Relaxed structures from a DFT study of interstitial H in amorphous In-Si-Zn oxide (In:Si:Zn = 3:1:2)

They can include metastable forms and reference structures, such as a clean host or a free molecule. Learned potentials proposed many of the starting structures, and made any amorphous part.

A periodic cell (HIn30O85Si10Zn20, charge +1), relaxed in r2SCAN:
146
Lattice="12.3342 0 0 0 12.3342 0 0 0 12.3342" pbc="T T T"
H 9.941 9.212 0.465
In 7.089 4.096 0.601
O 5.221 4.854 0.564
O 8.543 5.565 0.676
O 2.309 8.501 0.744
Zn 1.743 6.672 0.82
O 6.011 11.253 1.096
O 11.149 0.087 1.22
Zn 0.333 11.21 1.176
In 11.218 2.311 1.253
Zn 5.722 9.384 1.288
O 2.639 2.681 1.405
Zn 8.037 7.308 1.358
O 10.221 7.758 1.418
In 3.888 11.762 1.373
O 11.001 4.542 1.471
O 7.09 1.36 1.733
In 3.576 4.481 1.789
O 0.026 9.272 2.045
O 1.901 11.768 2.078
O 1.842 5.592 2.391
O 6.96 8.492 2.39
O 4.133 9.763 2.505
Zn 1.761 1.465 2.613
O 7.686 3.706 2.633
Si 11.212 8.238 2.629
O 9.613 1.894 2.658
Zn 9.274 4.939 2.667
O 8.508 11.181 2.693
Si 7.983 2.12 2.83
In 2.052 9.476 2.777
Zn 10.11 12.092 2.832
O 0.05 2.55 2.921
In 6.575 12.006 3.08
O 4.567 0.184 3.233
In 12.282 4.899 3.164
O 8.39 6.511 3.417
O 11.804 7.019 3.526
O 4.186 4.911 3.737
In 8.304 9.414 3.685
O 10.384 9.088 3.797
O 7.57 1.345 4.182
O 10.398 4.315 4.212
O 2.881 7.978 4.208
In 4.969 8.824 4.185
Zn 2.631 6.004 4.336
O 2.064 1.219 4.472
O 6.543 10.339 4.492
O 10.905 0.033 4.561
In 10.852 2.23 4.562
O 1.578 10.625 4.624
Si 7.507 6.787 4.737
O 5.904 7.04 4.662
In 3.383 12.02 4.876
O 0.959 4.759 4.984
Zn 0.515 12.305 5.159
In 5.429 4.702 5.36
O 8.277 8.068 5.457
In 10.954 8.087 5.598
In 1.882 2.994 5.692
O 7.531 5.436 5.68
O 4.136 10.18 5.706
O 3.979 3.043 5.818
O 0.036 1.951 5.904
In 2.284 9.068 5.938
O 5.028 0.552 6.088
Zn 7.853 1.533 6.098
In 9.471 4.729 6.057
Zn 9.881 11.685 6.097
O 9.5 2.597 6.245
O 6.431 2.885 6.316
O 0.58 7.898 6.333
O 2.767 5.616 6.412
In 6.064 11.115 6.41
Si 5.032 2.098 6.611
Zn 0.675 5.891 6.624
O 10.76 6.281 6.683
O 10.097 9.705 6.737
O 8.011 11.994 6.693
O 2.062 0.019 6.952
O 5.261 5.681 7.292
O 11.294 12.175 7.409
In 8.217 9.04 7.483
O 6.202 9.424 7.535
Si 3.703 6.139 7.606
O 3.494 7.761 7.563
O 1.655 2.94 7.812
O 1.757 9.875 7.832
In 0.281 1.377 7.893
O 4.728 2.146 8.194
Zn 9.457 2.765 8.229
O 8.982 4.705 8.168
Si 2.291 11.354 8.2
Zn 0.847 8.206 8.354
In 7.06 5.771 8.53
O 8.425 7.344 8.643
O 0.371 6.286 8.679
In 10.822 10.692 8.699
Zn 3.183 3.241 8.795
In 4.452 9.082 8.803
O 3.802 11.146 8.774
In 10.401 6.263 8.884
O 11.265 2.568 9.039
O 3.257 5.421 9.032
O 8.179 1.677 9.112
O 8.805 10.249 9.247
O 11.772 9.02 9.329
O 1.351 12.045 9.389
Zn 7.861 11.951 9.515
In 6.141 2.379 9.73
O 6.331 4.448 9.89
O 5.645 7.037 10.031
O 6.109 0.255 10.109
O 5.796 9.655 10.311
In 1.374 5.557 10.356
O 2.925 8.449 10.365
O 11.299 11.995 10.398
O 3.971 3.139 10.546
Si 11.575 3.304 10.457
O 10.873 4.772 10.451
Zn 8.836 8.727 10.573
Zn 4.511 11.591 10.59
O 10.189 7.328 10.729
O 0.819 3.511 10.8
Si 0.537 11.924 10.83
Zn 8.979 1.859 10.916
In 4.601 5.238 10.863
Si 6.003 8.245 11.074
O 8.511 0.032 11.44
In 11.928 8.68 11.352
O 7.249 2.532 11.64
O 10.71 2.45 11.593
O 1.06 0.805 11.745
O 0.664 10.519 11.67
In 2.695 2.098 11.77
O 7.43 8.161 11.821
O 2.784 5.529 11.898
O 0.239 6.762 11.892
Si 3.291 8.937 11.856
O 3.548 10.529 11.939
O 10.147 9.732 11.993
Zn 10.133 11.684 12.043
O 4.317 0.745 12.102
In 6.589 0.51 12.222
In 10.533 5.936 12.273
O 4.814 8.223 12.257

A periodic cell (HIn30O85Si10Zn20, charge +1), relaxed in HSE06:
146
Lattice="12.3342 0 0 0 12.3342 0 0 0 12.3342" pbc="T T T"
H 9.983 9.194 0.472
In 7.091 4.128 0.568
O 5.202 4.821 0.564
O 8.548 5.576 0.637
O 2.319 8.49 0.748
Zn 1.758 6.652 0.797
O 6.027 11.25 1.112
O 11.161 0.099 1.224
Zn 0.349 11.216 1.178
In 11.204 2.329 1.26
Zn 8.065 7.317 1.345
Zn 5.737 9.376 1.292
O 2.669 2.673 1.418
O 10.25 7.765 1.408
In 3.908 11.741 1.395
O 11.006 4.557 1.472
O 7.126 1.331 1.724
In 3.607 4.45 1.836
O 0.039 9.283 2.08
O 1.92 11.778 2.072
O 1.874 5.566 2.378
O 7.008 8.51 2.373
O 4.137 9.745 2.51
Zn 1.76 1.464 2.622
O 7.705 3.703 2.571
Si 11.235 8.225 2.631
O 9.623 1.905 2.67
Zn 9.288 4.94 2.662
Si 7.992 2.125 2.807
In 2.063 9.462 2.776
O 8.533 11.194 2.768
Zn 10.132 12.113 2.843
O 0.048 2.559 2.909
In 6.597 12.008 3.081
O 4.587 0.158 3.245
In 12.302 4.895 3.159
O 8.391 6.512 3.392
O 11.839 6.996 3.49
In 8.31 9.41 3.695
O 4.216 4.894 3.762
O 10.387 9.037 3.809
O 7.549 1.384 4.161
O 10.411 4.319 4.22
O 2.88 7.984 4.214
In 4.962 8.842 4.2
Zn 2.655 6.001 4.333
O 2.072 1.22 4.483
O 6.541 10.336 4.483
O 10.921 0.052 4.575
In 10.862 2.246 4.571
O 5.903 7.066 4.628
O 1.602 10.624 4.609
Si 7.495 6.79 4.7
In 3.387 12.017 4.869
O 0.975 4.744 4.982
Zn 0.53 12.306 5.172
In 5.441 4.679 5.381
O 8.264 8.056 5.447
O 7.517 5.421 5.611
In 10.932 8.095 5.621
In 1.873 2.98 5.709
O 4.136 10.185 5.704
O 0.031 1.954 5.913
O 3.961 3.045 5.855
In 2.28 9.075 5.924
In 9.448 4.745 6.043
O 5.008 0.549 6.104
Zn 7.851 1.555 6.067
Zn 9.88 11.691 6.101
O 9.495 2.624 6.238
O 6.41 2.879 6.31
O 0.564 7.911 6.317
O 2.775 5.647 6.407
In 6.08 11.131 6.382
Si 5.018 2.092 6.624
Zn 0.689 5.902 6.61
O 8.004 12.019 6.649
O 10.728 6.293 6.683
O 10.068 9.698 6.747
O 2.027 12.329 6.941
O 5.276 5.682 7.29
O 11.266 12.181 7.436
In 8.198 9.03 7.489
O 6.209 9.478 7.544
Si 3.718 6.144 7.603
O 3.53 7.762 7.569
O 1.651 2.901 7.817
O 1.785 9.853 7.821
In 0.247 1.382 7.9
O 8.945 4.721 8.148
O 4.742 2.141 8.208
Zn 9.431 2.781 8.223
Si 2.269 11.346 8.193
Zn 0.807 8.212 8.328
In 7.036 5.774 8.578
O 8.398 7.338 8.639
O 0.35 6.289 8.672
In 10.798 10.706 8.717
Zn 3.183 3.233 8.789
In 4.431 9.114 8.793
O 3.772 11.162 8.79
In 10.369 6.25 8.876
O 11.237 2.573 9.046
O 3.262 5.404 9.01
O 8.173 1.683 9.13
O 8.798 10.249 9.248
O 11.789 9.068 9.333
O 1.311 12.022 9.367
Zn 7.857 11.949 9.55
In 6.148 2.364 9.739
O 6.309 4.426 9.9
O 6.105 0.252 10.138
O 5.651 6.99 10.063
In 1.363 5.561 10.332
O 5.779 9.62 10.294
O 10.802 4.769 10.444
O 2.944 8.469 10.372
O 11.294 11.996 10.413
Si 11.541 3.32 10.457
O 3.944 3.119 10.553
Zn 8.837 8.727 10.583
Zn 4.496 11.592 10.601
O 10.2 7.334 10.703
O 0.773 3.555 10.788
Si 0.534 11.922 10.824
Zn 8.966 1.86 10.936
In 4.58 5.209 10.865
Si 5.991 8.223 11.071
In 11.933 8.683 11.335
O 8.51 0.033 11.46
O 10.701 2.465 11.606
O 1.088 0.807 11.708
O 7.233 2.534 11.655
O 0.661 10.525 11.672
In 2.728 2.07 11.802
O 2.771 5.551 11.842
O 7.421 8.167 11.808
O 0.232 6.773 11.878
Si 3.303 8.934 11.865
O 10.164 9.721 12.002
O 3.565 10.521 11.964
O 4.329 0.726 12.132
Zn 10.138 11.677 12.055
In 6.588 0.505 12.234
In 10.54 5.945 12.26
O 4.82 8.217 12.265

A periodic cell (In30O85Si10Zn20), relaxed in r2SCAN:
145
Lattice="12.3342 0 0 0 12.3342 0 0 0 12.3342" pbc="T T T"
O 5.208 4.852 0.541
In 7.078 4.111 0.618
O 8.544 5.553 0.697
O 2.321 8.503 0.747
Zn 1.713 6.688 0.798
O 6.016 11.252 1.11
O 11.161 0.106 1.209
In 11.22 2.305 1.243
Zn 0.304 11.172 1.152
Zn 8.162 7.376 1.324
Zn 5.758 9.372 1.308
O 2.633 2.685 1.404
In 3.884 11.743 1.373
O 11.016 4.516 1.452
O 10.274 7.569 1.455
O 7.06 1.383 1.739
In 3.549 4.505 1.755
O 0.031 9.233 2.033
O 1.884 11.741 2.062
O 1.82 5.608 2.374
O 7.011 8.474 2.387
O 4.14 9.746 2.509
Zn 1.751 1.445 2.596
O 9.594 1.898 2.648
Zn 9.269 4.957 2.646
Si 11.216 8.196 2.62
O 7.669 3.719 2.65
Si 7.968 2.132 2.832
In 2.048 9.472 2.776
O 8.484 11.23 2.778
Zn 10.112 12.091 2.793
O 0.047 2.536 2.922
In 6.548 12.023 3.1
O 4.536 0.177 3.239
In 12.264 4.903 3.156
O 8.414 6.487 3.488
O 11.842 7.031 3.584
O 4.162 4.916 3.714
In 8.299 9.431 3.699
O 10.371 9.066 3.763
O 7.537 1.371 4.184
O 10.39 4.302 4.196
O 2.873 7.975 4.218
In 4.954 8.817 4.204
Zn 2.602 6.001 4.328
O 10.894 0.018 4.546
O 2.05 1.209 4.46
In 10.85 2.215 4.548
O 6.509 10.335 4.493
O 1.568 10.619 4.626
O 5.901 7.027 4.662
Si 7.51 6.8 4.775
In 3.37 12.02 4.902
O 0.946 4.743 4.972
Zn 0.495 12.292 5.139
In 5.415 4.708 5.329
O 8.248 8.109 5.469
In 10.948 8.087 5.584
In 1.868 2.982 5.682
O 4.123 10.176 5.722
O 3.973 3.038 5.799
O 7.522 5.47 5.763
O 0.027 1.927 5.907
In 9.479 4.725 6.042
In 2.27 9.068 5.952
O 5.045 0.556 6.079
Zn 7.847 1.532 6.093
Zn 9.89 11.659 6.099
O 9.5 2.584 6.224
O 6.427 2.902 6.308
O 0.568 7.913 6.348
O 2.727 5.619 6.404
In 6.065 11.106 6.42
Si 5.031 2.104 6.601
Zn 0.639 5.897 6.615
O 10.775 6.271 6.662
O 10.097 9.695 6.744
O 8.011 11.995 6.677
O 2.112 0.001 6.941
O 5.221 5.658 7.26
O 11.322 12.133 7.4
In 8.225 9.042 7.534
O 6.202 9.418 7.545
Si 3.676 6.132 7.591
O 3.493 7.755 7.553
O 1.667 2.908 7.799
In 0.291 1.346 7.898
O 1.757 9.877 7.853
O 4.727 2.146 8.183
Zn 9.483 2.737 8.211
O 9.015 4.659 8.15
Si 2.324 11.349 8.203
In 7.076 5.71 8.413
Zn 0.822 8.212 8.373
O 8.421 7.261 8.508
O 0.363 6.283 8.665
In 10.832 10.681 8.739
Zn 3.179 3.241 8.794
In 4.47 9.049 8.814
O 3.835 11.124 8.77
In 10.375 6.283 8.885
O 11.286 2.564 9.022
O 3.243 5.418 9.023
O 8.187 1.679 9.111
O 8.799 10.268 9.262
O 11.757 8.996 9.362
O 1.405 12.079 9.385
Zn 7.881 11.972 9.53
In 6.14 2.385 9.727
O 6.314 4.457 9.822
O 5.635 7.056 10.03
O 6.117 0.264 10.115
O 5.808 9.665 10.326
Si 11.59 3.305 10.439
O 10.89 4.773 10.43
In 1.356 5.577 10.353
O 2.955 8.439 10.368
O 11.343 12.063 10.355
O 3.986 3.144 10.538
Zn 4.545 11.562 10.591
O 10.104 7.307 10.725
O 0.834 3.519 10.777
In 4.606 5.258 10.837
Zn 8.914 8.903 10.822
Si 0.566 11.951 10.821
Zn 8.982 1.885 10.923
Si 6.012 8.248 11.083
In 11.825 8.716 11.431
O 8.525 0.069 11.459
O 10.721 2.463 11.577
O 7.242 2.558 11.637
O 0.697 10.545 11.645
O 1.081 0.835 11.739
In 2.721 2.1 11.77
O 7.421 8.166 11.85
O 2.783 5.533 11.893
O 0.231 6.781 11.859
Si 3.302 8.935 11.86
O 3.558 10.528 11.936
O 10.177 9.771 12.015
Zn 10.146 11.634 12.013
O 4.332 0.741 12.115
In 6.597 0.517 12.232
In 10.533 5.925 12.254
O 4.823 8.23 12.27

A periodic cell (In30O85Si10Zn20), relaxed in HSE06:
145
Lattice="12.3342 0 0 0 12.3342 0 0 0 12.3342" pbc="T T T"
In 7.081 4.147 0.574
O 5.186 4.821 0.552
O 8.55 5.566 0.646
O 2.335 8.488 0.746
Zn 1.728 6.666 0.779
O 6.033 11.246 1.128
O 11.174 0.119 1.215
Zn 0.326 11.185 1.152
In 11.206 2.325 1.254
Zn 8.189 7.381 1.313
Zn 5.769 9.361 1.305
O 2.668 2.675 1.425
O 10.308 7.575 1.441
In 3.907 11.719 1.399
O 11.021 4.535 1.458
O 7.1 1.343 1.732
In 3.581 4.473 1.816
O 0.048 9.238 2.061
O 1.907 11.753 2.057
O 1.85 5.582 2.367
O 7.059 8.502 2.363
O 4.142 9.727 2.51
Zn 1.751 1.445 2.612
O 7.692 3.713 2.575
Zn 9.285 4.954 2.633
Si 11.238 8.184 2.62
O 9.607 1.907 2.665
Si 7.979 2.136 2.808
In 2.059 9.458 2.774
Zn 10.139 12.11 2.811
O 0.046 2.546 2.915
O 8.514 11.246 2.859
In 6.574 12.024 3.103
In 12.283 4.901 3.161
O 4.559 0.146 3.257
O 8.406 6.496 3.424
O 11.863 7.012 3.566
In 8.307 9.426 3.703
O 4.193 4.896 3.751
O 10.376 9.028 3.767
O 7.515 1.416 4.165
O 10.401 4.309 4.206
O 2.871 7.98 4.223
In 4.946 8.836 4.217
Zn 2.63 5.998 4.336
O 2.059 1.211 4.477
O 6.51 10.33 4.483
O 10.918 0.042 4.563
In 10.862 2.235 4.562
O 5.899 7.057 4.615
O 1.591 10.615 4.609
Si 7.496 6.797 4.708
In 3.373 12.015 4.901
O 0.964 4.73 4.978
Zn 0.514 12.294 5.163
In 5.435 4.679 5.358
O 8.246 8.078 5.442
O 7.505 5.434 5.639
In 10.927 8.082 5.591
In 1.863 2.968 5.706
O 4.124 10.177 5.72
O 3.959 3.035 5.842
O 0.023 1.937 5.921
In 2.264 9.072 5.936
In 9.445 4.741 6.03
O 5.024 0.55 6.103
Zn 7.849 1.55 6.063
Zn 9.893 11.659 6.099
O 9.495 2.611 6.223
O 6.408 2.887 6.314
O 0.552 7.921 6.331
O 2.743 5.643 6.407
In 6.083 11.121 6.389
Si 5.019 2.094 6.623
Zn 0.651 5.904 6.609
O 8.008 12.015 6.631
O 10.74 6.277 6.664
O 10.073 9.683 6.74
O 2.08 12.305 6.92
O 5.248 5.66 7.268
O 11.299 12.136 7.423
In 8.212 9.035 7.525
O 6.212 9.47 7.548
Si 3.699 6.136 7.593
O 3.537 7.755 7.558
O 1.662 2.867 7.812
O 1.789 9.851 7.841
In 0.246 1.359 7.911
O 8.954 4.684 8.13
O 4.739 2.141 8.206
Zn 9.441 2.766 8.212
Si 2.3 11.341 8.191
Zn 0.774 8.22 8.343
In 7.035 5.74 8.515
O 8.391 7.268 8.51
O 0.34 6.285 8.658
Zn 3.177 3.232 8.797
In 4.448 9.09 8.797
In 10.808 10.702 8.76
O 3.802 11.145 8.786
In 10.335 6.267 8.874
O 11.245 2.573 9.031
O 3.252 5.402 9.006
O 8.174 1.687 9.131
O 8.792 10.274 9.247
O 11.781 9.055 9.368
O 1.362 12.058 9.355
Zn 7.873 11.97 9.56
In 6.144 2.368 9.744
O 6.293 4.431 9.867
O 6.111 0.258 10.146
O 5.656 7 10.058
In 1.343 5.587 10.331
O 5.791 9.626 10.302
Si 11.547 3.326 10.441
O 10.802 4.769 10.423
O 2.981 8.455 10.37
O 11.338 12.075 10.369
O 3.959 3.123 10.553
Zn 4.527 11.564 10.603
O 10.123 7.315 10.694
O 0.777 3.572 10.765
Zn 8.919 8.9 10.817
Si 0.563 11.955 10.812
Zn 8.969 1.88 10.943
In 4.577 5.228 10.852
Si 6.006 8.225 11.074
In 11.831 8.722 11.414
O 8.523 0.063 11.473
O 10.709 2.478 11.595
O 0.695 10.56 11.646
O 1.112 0.844 11.696
O 7.228 2.551 11.656
In 2.761 2.069 11.811
O 2.766 5.551 11.842
O 0.226 6.792 11.845
O 7.418 8.174 11.831
Si 3.32 8.927 11.866
O 10.191 9.771 11.995
O 3.58 10.515 11.962
Zn 10.154 11.636 12.026
O 4.346 0.719 12.149
In 6.599 0.505 12.244
In 10.542 5.939 12.241
O 4.834 8.216 12.271

A periodic cell (HIn30O85Si10Zn20, charge +1), relaxed in r2SCAN:
146
Lattice="12.3342 0 0 0 12.3342 0 0 0 12.3342" pbc="T T T"
In 7.149 4.061 0.526
H 9.984 8.93 0.484
O 5.291 4.891 0.56
Zn 9.409 11.3 0.551
O 8.582 5.548 0.664
O 2.328 8.589 0.684
Zn 1.783 6.751 0.803
O 5.992 11.346 1.051
In 11.202 2.255 1.228
Zn 5.719 9.478 1.236
Zn 0.254 11.281 1.16
O 11.008 0.04 1.251
O 2.619 2.756 1.446
Zn 7.957 7.238 1.353
O 10.285 7.687 1.45
In 3.848 11.829 1.354
O 11.047 4.534 1.461
O 7.205 1.358 1.704
In 3.616 4.543 1.762
O 0.053 9.278 2.043
O 1.856 11.796 2.062
O 6.941 8.537 2.325
O 1.875 5.667 2.379
O 8.624 11.152 2.438
O 4.139 9.829 2.466
Zn 1.771 1.508 2.645
O 7.712 3.723 2.612
Zn 9.303 4.957 2.637
Si 11.257 8.242 2.641
O 9.653 1.922 2.733
Si 8.024 2.149 2.834
In 2.057 9.546 2.77
O 0.053 2.543 2.896
In 6.592 12.053 3.003
Zn 10.164 12.131 2.996
In 12.329 4.92 3.138
O 4.582 0.24 3.198
O 8.376 6.554 3.36
O 11.843 7.059 3.589
In 8.339 9.41 3.587
O 4.196 4.91 3.742
O 10.4 9.123 3.774
In 4.998 8.865 4.114
O 7.565 1.337 4.155
O 10.439 4.382 4.188
O 2.918 8.031 4.181
Zn 2.666 6.052 4.318
O 6.631 10.4 4.377
O 2.117 1.26 4.5
O 10.997 0.074 4.629
In 10.929 2.297 4.569
O 5.909 7.083 4.621
O 1.653 10.662 4.649
Si 7.506 6.816 4.695
In 3.441 12.058 4.864
O 1.01 4.785 4.968
Zn 0.59 12.331 5.256
In 5.453 4.717 5.355
O 8.271 8.101 5.41
O 7.547 5.46 5.621
In 11.016 8.114 5.584
In 1.945 3.041 5.711
O 4.234 10.22 5.661
O 0.088 2.022 5.928
O 4.043 3.087 5.905
In 9.495 4.776 6.024
In 2.373 9.089 5.951
O 5.057 0.583 6.106
Zn 7.938 1.557 6.065
Zn 9.952 11.688 6.118
O 9.555 2.649 6.214
O 6.511 2.895 6.32
O 0.636 7.936 6.329
In 6.167 11.165 6.319
O 2.803 5.711 6.403
O 8.088 12.004 6.517
Zn 0.728 5.927 6.617
Si 5.114 2.12 6.655
O 10.791 6.317 6.671
O 10.126 9.698 6.741
O 2.029 0.051 6.982
O 5.301 5.718 7.268
In 8.246 8.998 7.445
O 11.373 12.165 7.403
O 3.619 7.848 7.526
Si 3.755 6.216 7.598
O 6.267 9.566 7.574
O 1.736 2.963 7.823
O 1.788 9.893 7.839
In 0.32 1.42 7.906
O 9.01 4.725 8.127
Zn 9.543 2.824 8.218
Si 2.233 11.389 8.237
O 4.886 2.162 8.255
Zn 0.786 8.26 8.33
In 7.075 5.763 8.529
O 8.442 7.322 8.636
O 0.39 6.316 8.678
In 10.752 10.746 8.723
Zn 3.287 3.219 8.781
In 4.494 9.206 8.808
O 3.752 11.234 8.819
In 10.438 6.24 8.872
O 11.341 2.614 9.047
O 3.297 5.512 9.02
O 8.435 1.608 9.105
O 11.785 9.117 9.35
O 8.806 10.101 9.268
O 1.29 12.092 9.425
In 6.525 2.322 9.601
O 6.347 4.399 9.83
O 5.68 7.007 10.042
Zn 7.387 11.186 9.969
O 6.064 0.231 10.112
In 1.439 5.589 10.345
O 3.016 8.546 10.313
O 5.997 9.627 10.283
O 11.17 12.158 10.316
Si 11.561 3.317 10.501
O 10.839 4.769 10.46
Zn 9.517 1.046 10.629
O 3.821 3.226 10.58
Zn 8.88 8.607 10.568
Zn 4.274 11.918 10.574
O 10.267 7.311 10.713
In 4.637 5.189 10.85
Si 0.378 12.033 10.832
O 0.796 3.585 10.878
Si 6.062 8.202 11.07
In 11.929 8.733 11.362
O 8.37 12.084 11.533
O 10.706 2.404 11.577
O 7.231 2.506 11.594
O 0.539 10.625 11.649
O 0.918 0.894 11.77
In 2.531 2.241 11.793
O 7.472 8.083 11.836
Si 3.334 9.019 11.817
O 2.835 5.604 11.91
O 0.282 6.812 11.873
O 3.59 10.609 11.901
O 4.186 0.862 12.106
O 10.086 9.63 12.119
In 6.514 0.653 12.19
O 4.852 8.299 12.22
In 10.588 5.929 12.275

A periodic cell (HIn30O85Si10Zn20, charge +1), relaxed in HSE06:
146
Lattice="12.3342 0 0 0 12.3342 0 0 0 12.3342" pbc="T T T"
In 7.139 4.089 0.512
H 10.005 8.923 0.498
O 5.264 4.87 0.559
O 8.586 5.55 0.639
Zn 9.421 11.299 0.555
O 2.346 8.582 0.689
Zn 1.797 6.737 0.78
O 5.997 11.347 1.053
In 11.193 2.266 1.243
Zn 5.727 9.473 1.245
Zn 0.269 11.285 1.168
O 11.022 0.05 1.263
Zn 7.979 7.244 1.343
O 2.638 2.755 1.448
O 10.317 7.684 1.449
In 3.86 11.824 1.354
O 11.054 4.547 1.47
O 7.272 1.313 1.682
In 3.637 4.517 1.802
O 0.071 9.28 2.086
O 1.878 11.8 2.063
O 6.984 8.554 2.312
O 1.9 5.648 2.369
O 4.147 9.825 2.478
O 8.648 11.146 2.459
O 7.726 3.708 2.561
Zn 9.313 4.954 2.636
Zn 1.773 1.514 2.65
Si 11.276 8.228 2.651
O 9.669 1.932 2.753
Si 8.038 2.143 2.811
In 2.074 9.54 2.77
O 0.052 2.549 2.894
In 6.612 12.049 2.99
Zn 10.18 12.143 3.003
In 0.009 4.922 3.144
O 4.604 0.23 3.188
O 8.373 6.547 3.346
O 11.863 7.04 3.582
In 8.346 9.412 3.593
O 4.226 4.9 3.759
O 10.4 9.084 3.787
O 7.546 1.36 4.129
In 4.997 8.883 4.13
O 10.449 4.384 4.2
O 2.92 8.044 4.188
Zn 2.692 6.054 4.313
O 6.636 10.41 4.367
O 2.133 1.259 4.507
O 11.001 0.082 4.644
In 10.934 2.309 4.58
O 5.907 7.106 4.59
O 1.682 10.667 4.639
Si 7.495 6.821 4.669
In 3.455 12.053 4.831
O 1.025 4.769 4.971
Zn 0.604 0 5.247
In 5.46 4.699 5.374
O 8.253 8.098 5.4
O 7.537 5.456 5.579
In 11.003 8.12 5.6
In 1.931 3.022 5.724
O 4.239 10.231 5.652
O 0.083 2.009 5.93
O 4.02 3.093 5.937
In 2.372 9.097 5.944
Zn 7.934 1.586 6.029
In 9.479 4.795 6.016
O 5.036 0.583 6.106
Zn 9.947 11.696 6.136
O 9.55 2.676 6.21
O 6.483 2.895 6.295
O 0.624 7.951 6.32
In 6.178 11.185 6.299
O 2.812 5.755 6.391
O 8.076 12.039 6.49
Zn 0.746 5.94 6.607
Si 5.098 2.116 6.656
O 10.762 6.333 6.674
O 10.099 9.689 6.75
O 1.974 0.04 6.994
O 5.314 5.729 7.26
In 8.229 8.987 7.449
O 3.652 7.862 7.53
O 11.318 12.182 7.454
Si 3.769 6.232 7.591
O 6.277 9.615 7.575
O 1.725 2.934 7.823
O 1.803 9.878 7.83
In 0.3 1.411 7.907
O 8.994 4.739 8.115
Zn 9.541 2.837 8.217
Si 2.209 11.38 8.239
O 4.901 2.156 8.256
Zn 0.757 8.266 8.317
In 7.058 5.763 8.559
O 8.417 7.315 8.631
O 0.376 6.315 8.673
In 10.73 10.746 8.749
Zn 3.291 3.225 8.758
In 4.486 9.235 8.802
O 3.727 11.246 8.822
In 10.42 6.225 8.868
O 3.298 5.504 8.99
O 8.434 1.644 9.133
O 11.335 2.604 9.063
O 8.8 10.087 9.271
O 11.793 9.143 9.36
O 1.262 12.061 9.426
In 6.522 2.313 9.613
O 6.319 4.384 9.819
Zn 7.38 11.168 9.991
O 6.063 0.225 10.128
O 5.68 6.969 10.07
In 1.426 5.585 10.324
O 3.042 8.568 10.316
O 5.992 9.595 10.266
O 11.163 12.145 10.343
Si 11.554 3.318 10.508
O 10.818 4.761 10.46
Zn 9.523 1.046 10.634
O 3.776 3.226 10.573
Zn 8.874 8.586 10.565
Zn 4.266 11.921 10.579
O 10.27 7.299 10.694
In 4.615 5.166 10.848
Si 0.373 12.021 10.839
O 0.78 3.6 10.88
Si 6.052 8.182 11.069
In 11.92 8.731 11.355
O 8.371 12.084 11.539
O 10.713 2.41 11.597
O 7.156 2.52 11.615
O 0.53 10.618 11.662
O 0.936 0.885 11.754
In 2.535 2.232 11.805
O 7.463 8.079 11.827
Si 3.347 9.02 11.823
O 2.822 5.629 11.852
O 0.272 6.822 11.865
O 3.604 10.606 11.916
O 4.181 0.857 12.116
O 10.093 9.615 12.13
In 6.514 0.647 12.191
O 4.859 8.299 12.227
In 10.597 5.928 12.27
